Computed values

| formula | symmetry | method | average DOS within approximately ±0.4 eV of the Fermi level [states/eV per atom] | enthalpy of mixing ΔH_mix from the Cmcm end members TaB and VB [meV atom⁻¹] |
|---|---|---|---|---|
| monoclinic tantalum vanadium boride TaVB₂ | Pm | r2SCAN meta-GGA | 0.266 | 29.60 |